DFT results

- 2H-MoS2 (P63/mmc) with Br on 2.08% of the S sites (7.7×10²⁰ cm⁻³), bulk layered crystal, periodic array of neutral dopants, at the undoped r2SCAN+rVV10 lattice, site symmetry 3m, no spin-orbit coupling: HSE06 on r²SCAN+rVV10 geometries (remark: not checked against measurements; another form is close in energy, and other methods may prefer it; unreliable, as the coarse k-mesh may polarize the carriers falsely; its carriers are neither clearly free nor bound) net magnetisation per impurity atom 1 μB, Br local moment 0.04 μB, magnetic moment μNN on the neighbors of Br 0.92 μB
- carbon-doped cubic BN (space group F-43m), 3.12% B-site substitution, 2.7×10²¹ cm⁻³, periodic array of neutral dopants, at the undoped r2SCAN lattice, site symmetry 3m, no spin-orbit coupling: TASK on r²SCAN geometries (remark: not checked against measurements) net magnetisation per impurity atom 1 μB, C local moment 0.48 μB, magnetic moment μNN on the neighbors of C 0.09 μB
- hafnium-doped InP (F-43m) with a dopant concentration of 6.1×10²⁰ atoms/cm³ (3.12% of the indium replaced), periodic array of neutral dopants, at the undoped r2SCAN+rVV10 lattice, no spin-orbit coupling: LAK on r²SCAN geometries (remark: not checked against measurements; dopant states pin the Fermi level, so the carrier count is an estimate) net magnetisation per impurity atom 0.94 μB, Hf local moment 0.41 μB, magnetic moment μNN on the neighbors of Hf -0.04 μB
- InGaZnO4 (space group R3m) doped with 1.4×10²¹ cm⁻³ Re on 11.1% of the Ga sites, crystal with Ga and Zn in separate layers, periodic array of neutral dopants, at the undoped r2SCAN lattice, site symmetry m, no spin-orbit coupling: r2SCAN (remark: not checked against measurements; another form is close in energy, and other methods may prefer it) net magnetisation per impurity atom 4 μB, Re local moment 2.86 μB, magnetic moment μNN on the neighbors of Re 0.39 μB
- N-doped γ-InSe (space group R3m), 6.25% N on the Se sublattice, 1.1×10²¹ cm⁻³, bulk layered crystal, periodic array of neutral dopants, site beside 3 In (in its layer's upper half, along z), at the undoped r2SCAN+rVV10 lattice, site symmetry 3m, no spin-orbit coupling: LAK on r²SCAN+rVV10 geometries (remark: not checked against measurements; another form is close in energy, and other methods may prefer it; its carriers are neither clearly free nor bound) net magnetisation per impurity atom 0.99 μB, N local moment 0.46 μB, magnetic moment μNN on the neighbors of N -0.05 μB
- Cl-doped 2H-WS2 (P63/mmc) with 1% of S sites substituted (3.7×10²⁰ cm⁻³), bulk layered crystal, periodic array of neutral dopants, at the undoped r2SCAN+rVV10 lattice, site symmetry m, no spin-orbit coupling: r²SCAN on r²SCAN+rVV10 geometries (remark: not checked against measurements; another form is close in energy, and other methods may prefer it) net magnetisation per impurity atom 1 μB, Cl local moment 0.08 μB, magnetic moment μNN on the neighbors of Cl 0.66 μB
- lead-doped InP (F-43m) with a dopant concentration of 3.1×10²⁰ atoms/cm³ (1.56% of the indium replaced), periodic array of neutral dopants, at the undoped r2SCAN+rVV10 lattice, no spin-orbit coupling: LAK on r²SCAN geometries (remark: not checked against measurements) net magnetisation per impurity atom 0.98 μB, Pb local moment 0.16 μB, magnetic moment μNN on the neighbors of Pb 0.47 μB
- α-Ga2O3 (R-3c) with Ti on 6.25% of the Ga sites (2.6×10²¹ cm⁻³), periodic array of neutral dopants, at the undoped r2SCAN lattice, site symmetry 1, no spin-orbit coupling: LAK on r²SCAN geometries (remark: not checked against measurements; another form is close in energy, and other methods may prefer it) net magnetisation per impurity atom 1 μB, Ti local moment 0.88 μB, magnetic moment μNN on the neighbors of Ti -0.01 μB
- oxygen-doped AlP (F-43m) with a dopant concentration of 3.8×10²⁰ atoms/cm³ (1.56% of the phosphorus replaced), periodic array of neutral dopants, at the undoped r2SCAN lattice, site symmetry 3m, no spin-orbit coupling: r2SCAN (remark: not checked against measurements) net magnetisation per impurity atom 1 μB, O local moment 0.06 μB, magnetic moment μNN on the neighbors of O 0.17 μB
- 2H-WS2 (P63/mmc) with F on 6.25% of the S sites (2.3×10²¹ cm⁻³), bulk layered crystal, periodic array of neutral dopants, at the undoped r2SCAN+rVV10 lattice, site symmetry m, no spin-orbit coupling: TASK on r²SCAN+rVV10 geometries (remark: not checked against measurements; another form is close in energy, and other methods may prefer it) net magnetisation per impurity atom 1 μB, F local moment 0.04 μB, magnetic moment μNN on the neighbors of F 0.87 μB
- InP (F-43m) with Mn on 3.12% of the In sites (6.1×10²⁰ cm⁻³), periodic array of neutral dopants, at the undoped r2SCAN+rVV10 lattice, site symmetry -43m, no spin-orbit coupling: TASK on r²SCAN geometries (remark: not checked against measurements) net magnetisation per impurity atom 4.01 μB, Mn local moment 4.24 μB, magnetic moment μNN on the neighbors of Mn -0.28 μB